First-principles data

Calculations on a surface O atom (bonded to 3 Zr, and to Si of the adsorbate; 0.5 Å below the adsorbate-free surface's top heavy atom) beside intact adsorbed SiH2(NHtBu)2 on ZrO<sub>2</sub>(-111) (monoclinic, clean surface) (adsorbate coverage of 0.75 per nm²) with r2SCAN on r2SCAN+rVV10 geometries yield a Bader charge of O (ground state) of -1.50 e and a Bader charge of O (with the core hole, counting its charge) of -0.91 e. Calculations on a surface O atom (bonded to H and Si, and to In of the adsorbate; donating an H bond to O; level with the adsorbate-free surface's top heavy atom) beside the adsorbed product of the step O-H* + InMe3 → O-InMe2* + CH4 on α-quartz SiO2(10-10) with 7.6 vicinal silanols per nm² (coverage 0.76 per nm²) with r2SCAN on r2SCAN+rVV10 geometries (remark: the product may have lower forms) yield a Bader charge of O (ground state) of -1.51 e and a Bader charge of O (with the core hole, counting its charge) of -0.89 e. Calculations on an O atom (in C5H7O2; bonded to C, and to Si of the surface; one of 2 alike) of reacted acetylacetone (enol) (split into C5H7O2 (on Si) and H (on Si)) on bare Si(111), with adatoms and rest atoms (2×2) (adsorbate coverage of 0.65 per nm²) with r2SCAN on r2SCAN+rVV10 geometries (remark: the real surface's full reconstruction is left out; other products may be lower; less sure, as electrons probably drifted into a level that the hole pulls down) yield a Bader charge of O (with the core hole, counting its charge) of -0.83 e and an adsorbate's gain of Bader electrons with the core hole (which overstates the charge transfer) of 0.49. With r2SCAN on r2SCAN+rVV10 geometries, we obtain for a surface O atom (bonded to 2 Hf, and to Al of the adsorbate; level with the adsorbate-free surface's top heavy atom) beside intact adsorbed AlMe3 on bare monoclinic HfO2(001) (coverage 0.95 per nm²) (remark: the surface is metastable, as it has a lower form; at best metastable, as a reacted form is lower) a Bader charge of O (ground state) of -1.46 e and a Bader charge of O (with the core hole, counting its charge) of -0.87 e. Calculations on the O-O pair (O<sub>N</sub>–O<sub>N</sub>) in h-BN [P6<sub>3</sub>/mmc, #194] (at the measured lattice, charge 0, atom: O with 2 B at 1.38 Å, part of the defect) with r²SCAN yield a Bader charge of O (ground state) of -1.59 e. With r²SCAN, we obtain for the N-vacancy pair (N<sub>O</sub>–Vac<sub>O</sub>) in tetragonal ZrSiO<sub>4</sub> [I4<sub>1</sub>/amd, #141] (charge -1, atom: O with 1 Si at 1.64 Å and 2 Zr at 2.10 to 2.31 Å, 2.5 Å from the defect) a Bader charge of O (ground state) of -1.47 e and a change in the Bader charge of O (from the perfect crystal) of 0.01 e. Calculations on substitutional Cu on the Si site (Cu<sub>Si</sub>) in sinoite (Si<sub>2</sub>N<sub>2</sub>O) (charge -3, atom: O with 1 Si at 1.55 Å and 1 Cu at 2.03 Å, 2.0 Å from the defect) with r²SCAN yield a Bader charge of O (ground state) of -1.54 e and a change in the Bader charge of O (from the perfect crystal) of 0.11 e. Calculations on a surface O atom (bonded to H and 3 Y; 0.7 Å below the adsorbate-free surface's top heavy atom) beside reacted acetylacetone (enol) (split into C5H7O2 (on Y) and H (on O)) on hydroxyl-terminated bixbyite Y<sub>2</sub>O<sub>3</sub>(111) with 3.1 bridging OH groups per square nanometer (adsorbate coverage of 0.52 per nm²) with r2SCAN on r2SCAN+rVV10 geometries (remark: other products may be lower) yield a Bader charge of O (ground state) of -1.41 e and a Bader charge of O (with the core hole, counting its charge) of -0.90 e. Calculations on an O atom (in C2H6InO3; bonded to C and O) of the adsorbed product of the step O-InMe2* + O3 → O-InMe(CH2-OOOH)* (earlier: InMe3 binds at O-H and loses Me as CH4) on hydroxyl-terminated bixbyite In<sub>2</sub>O<sub>3</sub>(111) with 3.4 bridging OH groups per square nanometer (adsorbate coverage of 0.56 per nm²) with r2SCAN on r2SCAN+rVV10 geometries (remark: the product may have lower forms; less sure, as electrons probably drifted into a level that the hole pulls down) yield a Bader charge of O (with the core hole, counting its charge) of -0.34 e and an adsorbate's gain of Bader electrons with the core hole (which overstates the charge transfer) of 0.32. Calculations on an O atom (in C5HF6O2; bonded to C, and to Mg of the surface; accepting an H bond from O; one of 2 alike) of reacted hexafluoroacetylacetone (enol) (split into C5HF6O2 (on Mg) and H (on O)) on bare MgO(100) surface (adsorbate coverage of 0.71 per nm²) with r2SCAN on r2SCAN+rVV10 geometries (remark: other products may be lower; less sure, as electrons probably drifted into a level that the hole pulls down) yield a Bader charge of O (with the core hole, counting its charge) of -0.74 e and an adsorbate's gain of Bader electrons with the core hole (which overstates the charge transfer) of 0.24. Calculations on an O atom (in CO; bonded to C) of the adsorbed product of the step CCTBA → CO* + C11H10Co2O5* (CCTBA dissociates at its Co-C bond) on bare TiN(100) surface (adsorbate coverage of 0.86 per nm²) with r2SCAN on r2SCAN+rVV10 geometries (remark: the product may have lower forms) yield a Bader charge of O (ground state) of -1.12 e, a Bader charge of O (with the core hole, counting its charge) of -0.73 e and an adsorbate's gain of Bader electrons with the core hole (which overstates the charge transfer) of 1.05. Calculations on O bound to the C vacancy in hexagonal Ti<sub>3</sub>SiC<sub>2</sub> [P6<sub>3</sub>/mmc, #194] (O coordinated by 6 Ti) with r²SCAN yield a Bader charge of O of -1.42 e and a Bader volume of O of 10.4 Å³. Calculations on substitutional Ta on the Ti site (Ta<sub>Ti</sub>) in rutile (TiO<sub>2</sub>) (charge +1, atom: O with 1 Ta at 1.97 Å and 2 Ti at 2.00 Å, 2.0 Å from the defect) with r²SCAN yield a Bader charge of O (ground state) of -1.20 e and a change in the Bader charge of O (from the perfect crystal) of -0.03 e. Calculations on an O atom (bonded to C, and to 2 Mo of the surface; one of 2 alike) of intact adsorbed Co(CO)3(NO) on clean Mo(110) (adsorbate coverage of 0.89 per nm²) with r2SCAN on r2SCAN+rVV10 geometries yield a Bader charge of O (ground state) of -1.17 e, a Bader charge of O (with the core hole, counting its charge) of -0.77 e and an adsorbate's gain of Bader electrons with the core hole (which overstates the charge transfer) of 0.80. With r²SCAN, we obtain for the Ga-vacancy pair (Ga<sub>Hf</sub>–Vac<sub>O</sub>) in HfZrO<sub>4</sub> [Pc, #7] (polar o-phase, (001) planes stacked Hf/Zr/Hf/Zr, q = -3, O site with 2 × d(Hf–O) of 2.04–2.14 Å and 1 × d(Zr–O) of 2.17 Å) a Bader charge of O (one atom 2.1 Å from the defect's centre) of -1.32 e, a Bader charge of O (one atom 2.3 Å from the defect's centre) of -1.31 e, a Bader charge of O (mean over 2 atoms 2.8 Å from the defect's centre) of -1.29 e, a Bader charge of Hf (one atom 2.8 Å from the defect's centre) of 2.40 e, a Bader charge of O (one atom 3.0 Å from the defect's centre) of -1.33 e and a Bader charge of Zr (one atom 3.0 Å from the defect's centre) of 2.50 e. Calculations on O substituting for Ge at the (111) coherent twin boundary in cubic Ge [Fd-3m, #227] (charge state 0) with r²SCAN yield a Bader charge of O (on the site nearest the fault plane) of -1.28 e, a distance from O to its nearest atom (on the site nearest the fault plane) of 1.837 Å, a Bader charge of O (far from the fault) of -1.28 e, a distance from O to its nearest atom (far from the fault) of 1.836 Å and a relaxation volume (far from the fault) of -12.6 Å³. Calculations on a surface O atom (bonded to Ga, and to Ti of the adsorbate; 0.1 Å below the adsorbate-free surface's top heavy atom) beside the adsorbed product of the step O-H* + TiCl4 → O-TiCl3* + HCl on GaAs(110) with one OH on each surface Ga atom and one H on each surface As atom (adsorbate coverage of 0.74 per nm²) with r2SCAN on r2SCAN+rVV10 geometries (remark: the surface is metastable, as it has a lower form; the product may have lower forms) yield a Bader charge of O (ground state) of -1.08 e and a Bader charge of O (with the core hole, counting its charge) of -0.69 e. Calculations on an O atom (bonded to 1 Si at 1.58 Å and 1 La at 2.25 Å with an angle of 110°; bonded to the added La; 3.5 Å into the amorphous SiO2 from the electrode's outer plane) at La on Si's site (2.8 Å into the amorphous SiO2 from the electrode's outer plane) in a stack of amorphous SiO2 between Ru(0001) electrodes with 1.1 more O per nm² with r²SCAN (remark: one small model of the interface) yield a Bader charge of O (ground state) of -1.54 e and a gain of electrons on the atom with a core hole (in the bands within about 1 eV of the Fermi level) of 0.00. Calculations on Ca on Al's site next to a vacancy of O in alpha-Al2O3 [R-3c] (charge +1, atom: O with 3 Al at 1.82 to 1.90 Å and 1 Ca at 2.49 Å, 2.5 Å from the defect) with r²SCAN yield a Bader charge of O (ground state) of -1.64 e and a change in the Bader charge of O (from the perfect crystal) of 0.03 e. With r²SCAN, we obtain for Si on La's site next to Sr on La's site in hexagonal La2O3 [P-3m1] (charge 0) a Bader charge of O (one atom 1.2 Å from the defect's centre) of -1.55 e, a Bader charge of O (one atom 1.7 Å from the defect's centre) of -1.57 e, a Bader charge of O (mean over 2 atoms 2.9 Å from the defect's centre) of -1.56 e, a Bader charge of O (mean over 2 atoms 3.0 Å from the defect's centre) of -1.38 e, a Bader charge of La (mean over 2 atoms 3.3 Å from the defect's centre) of 2.09 e and a Bader charge of O (mean over 2 atoms 3.3 Å from the defect's centre) of -1.44 e. With r²SCAN, we obtain for the Ca-Zr pair (Ca<sub>Ga</sub>–Zr<sub>Ga</sub>) in beta-Ga<sub>2</sub>O<sub>3</sub> [C2/m, #12] (q = 0, 6-fold coordinated Ga site, host Ga–O bond lengths 1.94–2.07 Å) a Bader charge of O (mean over 3 atoms 3.6 Å from the defect's centre) of -1.31 e, a Bader charge of Ga (one atom 4.1 Å from the defect's centre) of 2.00 e, a Bader charge of Ga (one atom 4.2 Å from the defect's centre) of 2.00 e, a Bader charge of Ga (one atom 4.6 Å from the defect's centre) of 2.00 e and a Bader charge of Ga (one atom 4.7 Å from the defect's centre) of 2.00 e. With r2SCAN on r2SCAN+rVV10 geometries, we obtain for an O atom (bonded to C; one of 3 alike) of intact adsorbed W(CO)6 on clean W(110) (adsorbate coverage of 0.88 per nm²) (remark: partly dissociated, with a bond stretched by over 18%; at best metastable, as a reacted form is lower; a charge-transfer final state, so the main line may lie higher) a Bader charge of O (with the core hole, counting its charge) of -0.71 e and an adsorbate's gain of Bader electrons with the core hole (which overstates the charge transfer) of 0.86. With r2SCAN on r2SCAN+rVV10 geometries, we obtain for an O atom (bonded to H and C, and to Zn of the surface; donating an H bond to O) of intact adsorbed iPrOH on hydroxylated wurtzite ZnO(0001) surface with 5.6 OH per nm² in bridge sites (adsorbate coverage of 0.92 per nm²) (remark: the slab has an unscreened polarization field; at best metastable, as a reacted form is lower; a bond of the surface opens) a Bader charge of O (ground state) of -1.24 e, a Bader charge of O (with the core hole, counting its charge) of -0.74 e and an adsorbate's gain of Bader electrons with the core hole (which overstates the charge transfer) of 0.22. With r²SCAN, we obtain for the S-O pair (S<sub>C</sub>–O<sub>i</sub>) in 4H-SiC (4H polytype, charge 0, on the C site with 4 Si at 1.89 Å, atom: O with 3 Si at 1.74 to 1.77 Å, part of the defect) a Bader charge of O (ground state) of -1.68 e.